Au2PdSn3 [R-3c, rhombohedral] by SevenNet-0 (machine-learned potential) → formation energy -0.30 eV/atom
CoAgNi [P3m1, trigonal] by revPBE (remark: doubtful: it includes the strain energy of another functional's geometry) → formation energy 0.31 eV/atom
Y2AlInN4 [I-4m2, tetragonal] by HSEsol → computed Eg (direct) 2.753 eV
Pd4Au3Ag2Cd3 [P-3m1, trigonal], keeping the Pd4Au3Ag2In3 lattice by LDA → electronic DOS in a window of about ±0.4 eV centered on the Fermi energy 0.334 states/eV per atom
Ru5Rh [P-3m1], -2.4% biaxial strain in the (0001) plane by AM05 → electronic DOS in a window of about ±0.4 eV centered on the Fermi energy 0.867 states/eV per atom, strain energy 36.46 meV per atom, average of the two in-plane principal stresses (tension taken as positive) -19.39 GPa
Ba3Al2Si2 [Immm], +3% biaxial strain in the (010) plane by LDA → computed energy gap 0.00 eV
Rb2PtS2 [Immm] by r²SCAN (remark: doubtful) → hole effective mass (harmonic mean over directions) 1.467 m₀
Cs4TlF5 [C2/m] by r²SCAN (remark: doubtful: it includes the strain energy of another functional's geometry) → formation energy -2.63 eV/atom
CoPt2NiAl4 [I4mm, tetragonal], +2% biaxial strain in (001), no Poisson relaxation by GGA-PBEsol → total magnetic moment per atom 0.09 μB per atom
Zn5S3Te2 [R3m] by LDA → K0 69 GPa
InGaAl2O6 [Cm, monoclinic], -1.5% biaxial strain parallel to (010) by MACE-MPA-0 (machine-learned potential) → strain energy 5.003 meV per atom, average of the two in-plane principal stresses (tension taken as positive) -4.874 GPa
K3Ca2SbO6 [Fddd, orthorhombic], [001]–[010] shear strain: +3.38% by GGA-PBEsol → CBM effective mass 0.44 m₀